Computed values

HSE06 on r2SCAN geometries predicts that 4H-SiC (P63mc) with a substitutional Cd concentration of 1.3×10²¹/cm³ (2.78% of Si lattice sites) (r2SCAN cell dimensions of the dopant-free crystal, periodic neutral dopants, h site 4-fold coordinated by C, local point group 3m, spin-orbit effects excluded) (remark: not checked against measurements; another form is close in energy, and other methods may prefer it; the valence band edge is ill-defined) has a calculated E − E_VBM of the second-lowest minority-spin impurity band in the gap, band average of 1.01 eV, a calculated E_bottom of the second-lowest minority-spin in-gap impurity band measured from the VBM of 0.83 eV, a calculated E_top − E_VBM of the second-lowest minority-spin impurity band in the gap of 1.45 eV, a filling of the second-lowest minority-spin impurity band in the gap of 1 %, an on-site Cd weight of the second-lowest spin-minority impurity band within the band gap of 20 % and a contribution from atoms neighbouring the Cd impurity to the second-lowest-lying minority-spin defect band in the gap of 41 %. TASK on r2SCAN geometries gives 4H-SiC (P63mc) with a substitutional O concentration of 1.3×10²¹/cm³ (2.78% of Si lattice sites) (neutral charge state, periodic dopant images, hexagonal site coordinated by 4 C, cell held at the pristine r2SCAN lattice, point symmetry m (Cs), SOC neglected) (remark: not checked against measurements; another form is close in energy, and other methods may prefer it) a calculated E − E_VBM of the second-lowest minority-spin impurity band in the gap, band average of 2.60 eV, a calculated E_bottom of the second-lowest minority-spin in-gap impurity band measured from the VBM of 2.32 eV, a calculated E_top − E_VBM of the second-lowest minority-spin impurity band in the gap of 2.98 eV, a filling of the second-lowest minority-spin impurity band in the gap of 0.0 %, an on-site O weight of the second-lowest spin-minority impurity band within the band gap of 11 % and a contribution from atoms neighbouring the O impurity to the second-lowest-lying minority-spin defect band in the gap of 51 %. r²SCAN predicts that Cd-doped 3C-SiC (F-43m) with 6.25% of the Si sites substituted (3.0×10²¹ cm⁻³) (periodically doped with neutral impurities, r2SCAN cell parameters from before doping, excluding SOC) (remark: not checked against measurements; its carriers are neither clearly free nor bound; the valence band edge is ill-defined) has a calculated E − E_VBM of the second-lowest minority-spin impurity band in the gap, band average of 0.66 eV, a calculated E_bottom of the second-lowest minority-spin in-gap impurity band measured from the VBM of 0.49 eV, a calculated E_top − E_VBM of the second-lowest minority-spin impurity band in the gap of 0.85 eV, a filling of the second-lowest minority-spin impurity band in the gap of 5 %, an on-site Cd weight of the second-lowest spin-minority impurity band within the band gap of 18 % and a contribution from atoms neighbouring the Cd impurity to the second-lowest-lying minority-spin defect band in the gap of 40 %.